Q: What does r²SCAN give for orthorhombic ordered Cs$_{1.5}$Rb$_{0.5}$NiBi$_2$ [Amm2]?
A: The cell volume per atom is 38.8 Å³ per atom.